First-principles data

rev-vdW-DF2 gives CH₃C(CH)OH* dissociation to CH₂C(CH)OH* + H* at the (10-11) surface of ruthenium (remark: this method missed its lab check) an activation barrier from the adsorbed reactant of 0.60 eV.